Calculated properties

According to PBEsol, a neutral Nb-on-Sn antisite (Nb_Sn) (site 1 of 2) in a sheet of niobium tin sulfide NbSn3S8 (36-atom host supercell) has a near-Fermi-level density of states (DOS, window half-width ≈ 0.4 eV) of 0.209 states/eV per atom. According to LDA, a neutral Mg-on-Ge antisite (Mg_Ge) in tetragonal BaMg4GeSi2 (space group No. 123) (32-atom host supercell) has a near-Fermi-level density of states (DOS, window half-width ≈ 0.4 eV) of 0.246 states/eV per atom. At the r2SCAN level, a Cd-for-Au substitution (Cd_Au) in monoclinic Au-Pd-Sn compound Au2Pd3Sn2 (space group No. 12) (sublattice concentration 1/8) shows a near-Fermi-level density of states (DOS, window half-width ≈ 0.4 eV) of 0.350 states/eV per atom. At the r2SCAN level, a neutral missing Hf atom (V_Hf) (site 3 of 3) in tetragonal Mg-Hf-Pd compound MgHf3Pd4 (space group No. 123) (32-atom host supercell) shows a near-Fermi-level density of states (DOS, window half-width ≈ 0.4 eV) of 0.645 states/eV per atom. According to HSE12s, a Cd-for-Ir substitution (Cd_Ir) (12-fold site) in tetragonal iridium silicide Ir3Si (space group No. 140) (4.17% Cd doping) has a near-Fermi-level density of states (DOS, window half-width ≈ 0.4 eV) of 0.340 states/eV per atom. According to PBEsol, a neutral missing P atom (V_P) (site 3 of 3) in rhombohedral Ga3AlNP3 (space group No. 160) (32-atom host supercell) has a near-Fermi-level density of states (DOS, window half-width ≈ 0.4 eV) of 0.136 states/eV per atom. According to vdW-DF3-opt1, a neutral missing Au atom (V_Au) in monoclinic zirconium gold carbide Zr2AuC (space group No. 11) (32-atom host supercell) has a near-Fermi-level density of states (DOS, window half-width ≈ 0.4 eV) of 0.616 states/eV per atom. According to LDA, a Pb-for-In substitution (Pb_In) (site 3 of 4) in tetragonal La-Y-In compound LaY2In9 (space group No. 123) (sublattice concentration 1/18) has a near-Fermi-level density of states (DOS, window half-width ≈ 0.4 eV) of 0.459 states/eV per atom. According to r2SCAN, orthorhombic MgLa3Pt2AuIn2 (space group No. 38) has a near-Fermi-level density of states (DOS, window half-width ≈ 0.4 eV) of 0.609 states/eV per atom. According to HSE03, cubic perovskite LiEuH3 has a near-Fermi-level density of states (DOS, window half-width ≈ 0.4 eV) of 0.004 states/eV per atom and a largest local magnetic moment (spin contribution) of 6.868 Bohr magnetons. At the HISS level, tetragonal Ti-Pt-Ga compound TiPt6Ga (space group No. 123) shows a near-Fermi-level density of states (DOS, window half-width ≈ 0.4 eV) of 0.375 states/eV per atom. According to HSE06, a neutral missing vanadium atom (Va_V) (site 2 of 3) in orthorhombic V-Rh compound V3Rh5 (space group No. 38) (32-atom host supercell) (remark: doubtful: the cells may be in different spin or electronic states, so their differences needn't come from the stated change) has a near-Fermi-level density of states (DOS, window half-width ≈ 0.4 eV) of 0.477 states/eV per atom and a net μ_spin per cell of 12.71 Bohr magnetons. According to HSEsol, monoclinic Ni-Mn compound NiMn (space group No. 10) has a near-Fermi-level density of states (DOS, window half-width ≈ 0.4 eV) of 0.345 states/eV per atom, a spin polarization P close to the Fermi level of -38.17 % and a largest local magnetic moment (spin contribution) of 3.792 Bohr magnetons. At the r2SCAN level, a Sn-for-In substitution (Sn_In) (site 1 of 4) in tetragonal Ca-Y-In compound CaY2In9 (space group No. 123) (sublattice concentration 1/18) shows a near-Fermi-level density of states (DOS, window half-width ≈ 0.4 eV) of 0.442 states/eV per atom. At the r2SCAN level, a neutral missing Pd atom (Va_Pd) (next to 8 Pd, 2 Pt and 2 V) in orthorhombic V-Pt-Pd compound VPt2Pd6 (space group No. 69) (27-atom host supercell) shows a near-Fermi-level density of states (DOS, window half-width ≈ 0.4 eV) of 0.943 states/eV per atom. According to PBEsol, cubic hafnium zirconium nitride Hf6Zr2N (space group No. 225) has a near-Fermi-level density of states (DOS, window half-width ≈ 0.4 eV) of 1.028 states/eV per atom. According to WC, a Ni-for-Au substitution (Ni_Au) (8-fold site) in monoclinic Sr-Au-Ag compound Sr3Au9Ag2 (space group No. 12) (sublattice concentration 1/18) has a near-Fermi-level density of states (DOS, window half-width ≈ 0.4 eV) of 0.346 states/eV per atom. At the PBEsol level, Ru substituting for Pt in A15 Nb3Pt (space group Pm-3n) (12.5% Ru) shows a near-Fermi-level density of states (DOS, window half-width ≈ 0.4 eV) of 1.020 states/eV per atom. According to LDA, a S-for-Te substitution (S_Te) (site 1 of 3) in monoclinic Sc4SiTe3 (space group No. 13) (sublattice concentration 1/12) has a near-Fermi-level density of states (DOS, window half-width ≈ 0.4 eV) of 0.476 states/eV per atom. At the HSEsol level, a Zn-for-Al substitution (Zn_Al) (next to 6 Al, 3 Cu and 3 W) in trigonal W-Mo-Cu-Al compound WMoCu2Al8 (space group No. 149) (sublattice concentration 1/24) shows a near-Fermi-level density of states (DOS, window half-width ≈ 0.4 eV) of 0.393 states/eV per atom. According to PBEsol, a neutral missing Ta atom (V_Ta) (15-fold site) in hexagonal Ta-Al compound Ta4Al3 (space group No. 191) (28-atom host supercell) has a near-Fermi-level density of states (DOS, window half-width ≈ 0.4 eV) of 0.697 states/eV per atom. According to PBEsol, the (001) surface of Sr2Pd (space group Pnma) (19.3 Å film) has a near-Fermi-level density of states (DOS, window half-width ≈ 0.4 eV) of 0.549 states/eV per atom. According to rMS-RPBEl, Pt2In3 (space group P-3m1) has a near-Fermi-level density of states (DOS, window half-width ≈ 0.4 eV) of 0.252 states/eV per atom. According to PBEsol, a neutral Sn-on-Si antisite (Sn_Si) in orthorhombic SiSn (space group No. 69) (48-atom host supercell) has a near-Fermi-level density of states (DOS, window half-width ≈ 0.4 eV) of 0.156 states/eV per atom. According to PBEsol, trigonal Nb-Ru-Rh-Al compound Nb4RuRhAl6 (space group No. 164) (remark: doubtful: the average over energy may be far from the value at the Fermi level itself, and can even change the other way) has a near-Fermi-level density of states (DOS, window half-width ≈ 0.4 eV) of 0.602 states/eV per atom. At the WC level, orthorhombic molybdenum aluminum germanide MoAlGe (space group No. 42) shows a near-Fermi-level density of states (DOS, window half-width ≈ 0.4 eV) of 0.615 states/eV per atom. According to PBEsol, tetragonal Co-Ru-Ni-Ga compound Co3RuNi2Ga6 (space group No. 107) has a near-Fermi-level density of states (DOS, window half-width ≈ 0.4 eV) of 0.484 states/eV per atom, a spin polarization P close to the Fermi level of 3.23 % and a largest local magnetic moment (spin contribution) of 0.310 Bohr magnetons. At the HISS level, a Cd-for-Nb substitution (Cd_Nb) in A15 Nb3Si (space group No. 223) (sublattice concentration 1/24) shows a near-Fermi-level density of states (DOS, window half-width ≈ 0.4 eV) of 0.600 states/eV per atom. At the LDA level, As substituting for Se (site 2 of 3) in TiMo3S5Se3 (space group Cm) (1 in 6) shows a near-Fermi-level density of states (DOS, window half-width ≈ 0.4 eV) of 0.518 states/eV per atom. According to mTASK, a neutral missing Sr atom (V_Sr) in triclinic Sr-Mg-Sn compound SrMg2Sn4 (space group No. 2) (28-atom host supercell) has a near-Fermi-level density of states (DOS, window half-width ≈ 0.4 eV) of 0.277 states/eV per atom. At the r2SCAN level, monoclinic ytterbium copper silicide Yb3Cu4Si4 (space group No. 12) (remark: doubtful: two programs disagree under PBEsol) shows a near-Fermi-level density of states (DOS, window half-width ≈ 0.4 eV) of 3.281 states/eV per atom. According to PBEsol, a Co-for-Au substitution (Co_Au) in L12-ordered Au3Cu (sublattice concentration 1/24) has a near-Fermi-level density of states (DOS, window half-width ≈ 0.4 eV) of 0.382 states/eV per atom, a spin polarization P close to the Fermi level of -23.87 %, a net μ_spin per cell of 0.982 Bohr magnetons and a largest local magnetic moment (spin contribution) of 1.464 Bohr magnetons.